Computed values

## bare TiN(100) surface, one impact of a neutral 5 eV F atom, incidence angle 0°, b = 1.08 Å from the topmost N and b = 1.12 Å from Ti 0.2 Å below the top, T_slab = 0 K, depth below the uppermost host atom, negative above
r2SCAN molecular dynamics results
remark: the total energy wasn't well conserved; one trajectory, not a mean
projectile kinetic energy at 50.8 fs: 3.04 eV
projectile kinetic energy at 62 fs: 3.22 eV
projectile kinetic energy at 86.3 fs: 2.12 eV
projectile kinetic energy at 122.5 fs: 0.76 eV
projectile kinetic energy at 228.9 fs: 0.15 eV
projectile kinetic energy at 304.7 fs: 0.52 eV